Within PET-OMat-S (machine-learned potential), orthorhombic ZnHg3SSeTe2 (No. 42) is found to have a formation enthalpy of -0.25 eV/atom.
The V_{Sr}^{×} defect in tetragonal SrPt2GaGe (No. 129) (vs. pure elements, 30 atoms/cell) was studied in r2SCAN+SOC (remark: doubtful: it includes the strain energy of another functional's geometry), where its E_form equals 3.67 eV.
A neutral Ba vacancy (12-fold site) in Ba3Nb2S7 (I4/mmm) (24-atom cell, from the pure elements) was studied in PBEsol, where its E_form equals 5.21 eV.
Within LDA, tetragonal MoCoRhCu (No. 119) is found to have a calculated band gap of 0.00 eV.